Calculated properties

H at an interstitial site in amorphous In-Ga oxide (In:Ga = 1:5 at. ratio)
functional: r2SCAN
remark: a learned potential made the glass; the activation energy is too high, to judge by measurements
standard deviation over samples of the long-range migration barrier from the deepest site (charge +1): 0.14 eV

H at an interstitial site in amorphous In-Zn oxide (In:Zn = 1:3 at. ratio)
functional: HISS
remark: a learned potential made the glass; the activation energy is too high, to judge by measurements
standard deviation over samples of the long-range migration barrier from the deepest site (charge +1): 0.14 eV

V_O in a-In-Ga-Zn-O (In:Ga:Zn = 2:1:2)
functional: r2SCAN
remark: a learned potential made the glass; not checked against measurements
standard deviation over samples of the long-range migration barrier from the deepest site (charge +2): 0.15 eV

V_O in a-In-Ga-Zn-O (In:Ga:Zn = 1:1:4)
functional: HSE06
remark: a learned potential made the glass; not checked against measurements
standard deviation over samples of the long-range migration barrier from the deepest site (charge +2): 0.14 eV

V_O in a-In-Ga-Zn-O (In:Ga:Zn = 1:3:6)
functional: HSE06
remark: a learned potential made the glass; not checked against measurements
standard deviation over samples of the long-range migration barrier from the deepest site (charge +2): 0.32 eV

O-vacancy defect in an a-Ga-Zn-O film composition of Ga:Zn = 5:1 (atomic)
functional: DD-PBE0
remark: a learned potential made the glass; not checked against measurements
standard deviation over samples of the long-range migration barrier from the deepest site (charge +2): 0.25 eV

an O vacancy in amorphous In-Zn oxide (In:Zn = 1:5)
functional: HSE06 (relaxed in HSE06)
remark: a learned potential made the glass; not checked against measurements
standard deviation over samples of the long-range migration barrier from the deepest site (charge +2): 0.25 eV

hydrogen interstitial (H_i) in a-In-Ga-Zn-O with In:Ga:Zn = 2:2:1
functional: HSE06
remark: a learned potential made the glass; the activation energy is too high, to judge by measurements
standard deviation over samples of the long-range migration barrier from the deepest site (charge +1): 0.11 eV